Simulation summary

r²SCAN+rVV10 run on monoclinic AsOF (space group P21/c) finished: unsigned quadrupole coupling constant (QCC) of O = 7.33 MHz, highest O NQR frequency = 2.09 MHz, fluorine electric field gradient (V_zz) = 15.6 ×10²¹ V/m², asymmetry parameter η of the F EFG tensor = 0.14